Simulation summary

* Sb3As (Pmm2): r²SCAN+rVV10 Sb 5s PDOS at EF (states/eV/Sb atom) 0.014, Sb 5p PDOS at EF (states/eV/Sb atom) 0.068, As 4s PDOS at EF (states/eV/As atom) 0.016, As 4p PDOS at EF (states/eV/As atom) 0.070
* ZrPd9Ga2 (P4/mmm): DFT (r2SCAN) Zr 4d PDOS at EF (states/eV/Zr atom) 0.31, Pd 4d PDOS at EF (states/eV/Pd atom) 0.55, Ga 4s PDOS at EF (states/eV/Ga atom) 0.11, Ga 4p PDOS at EF (states/eV/Ga atom) 0.13
* monoclinic La6CoPd3 (P21/c, #14): DFT (r2SCAN) La 5d PDOS at EF (states/eV/La atom) 1.09, La 4f PDOS at EF (states/eV/La atom) 0.10, Co 3d PDOS at EF (states/eV/Co atom) 0.30, Pd 4d PDOS at EF (states/eV/Pd atom) 0.088
* tetragonal Sc3ZrGa12 (P4/mmm, #123): DFT (r2SCAN) Sc 3d PDOS at EF (states/eV/Sc atom) 0.47, Zr 4d PDOS at EF (states/eV/Zr atom) 0.53, Ga 4s PDOS at EF (states/eV/Ga atom) 0.11, Ga 4p PDOS at EF (states/eV/Ga atom) 0.21